Simulation summary

- V-Ru-Zn compound V₃Ru₄Zn in #166, (112̄0) surface, film 8.4 angstroms in thickness: WC work function 4.55 eV
- calcium vanadium oxide CaV₂O₅ in #11: PBEsol (remark: doubtful: it relaxed to a cell whose proportions differ from the given one's by over 8%) largest spin moment on one atom 0.625 μB
- SnGe5Si2 in Amm2, As substituting for Si, 1 in 8: PBEsol (remark: doubtful) substitution energy 0.22 eV
- indium monosulfide in #166, sheet, 2 monolayers: r2SCAN+D3(BJ)-ATM+SOC hole mass (harmonic mean over directions) 4.990 m_e
- MnFe4 in Fmmm, (001) surface, 9.9 Å film: LDA net moment 1.92 μB/atom
- magnesium zinc oxide Mg₅ZnO₆ in #155: HSE06 theoretical widest gap near the Fermi level 4.473 eV, theoretical gap between filled and empty levels 4.473 eV
- Zn8CdSe9 in Cm, middle pair: r2SCAN+rVV10 interaction energy of the pair (negative for attraction) -0.058 eV
- zinc telluride in #216, tantalum incorporated on the zinc sublattice (Ta_Zn), 1 in every 16 substituted: HSE06 (remark: doubtful: it includes the strain energy of another functional's geometry) substitution energy 3.68 eV
- Fe-Co-Ga compound FeCo₃Ga₂ in #123, (101) surface, film 5.4 angstroms in thickness: vdW-DF-cx work function 3.96 eV
- zirconium tungsten nitride Zr₃W₃N₄ in #5: PBEsol lowest optical phonon at the zone centre (negative if imaginary) 111.3 cm⁻¹
- molybdenum monoboride in #141, (100) surface, film 6.2 angstroms in thickness: PBEsol work function 4.44 eV
- nickel silver silicide Ni₂AgSi in #123, (110) surface, film 9.7 angstroms in thickness: r2SCAN theoretical band gap 0.00 eV
- BaZn2Ga5 in Immm: r2SCAN volume 20.2 Å³/atom
- titanium copper sulfide TiCu₃S₄ in #121, neutral sulfur-on-titanium antisite defect (S_Ti), supercell size: 32 atoms: LDA density of states within about 0.4 eV of the Fermi level 0.619 states/eV per atom
- sodium thorium fluoride Na₂ThF₆ in #162, (112̄0) surface, film 11.3 angstroms in thickness: PET-MAD-S 1.6 (machine-learned potential) surface energy 0.48 J/m2
- Mg-In-Ga compound Mg₆InGa₅ in #12: r2SCAN shortest distance between two atoms 2.862 Å